Computed values

| Crystal | Symmetry | Theory | Remark | Result |
|---|---|---|---|---|
| K2Sn3O7(0 0 1) surface | Pnma | DFT (r2SCAN) | - | ionisation energy 5.34 eV |
| alpha-BeSO4 | - | r2SCAN+rVV10 | - | shear modulus μ 38 GPa; Young's modulus E 86 GPa |
| Sm2(CN2)3 | C2/m | hybrid DFT (HSE06) | 4f levels left out | computed min. direct gap 3.70 eV |
| Sc3GaO6 | R-3 | r2SCANh | - | static k value 13.3 |